Simulation summary

| crystal | space group | case | theory | lowest optical phonon frequency at Γ (imaginary shown as negative) [cm-1] |
|---|---|---|---|---|
| Hg3ZnSe4 | R3m | +2% biaxial strain in the (11-20) plane | DFT (r2SCAN) | 19.41 |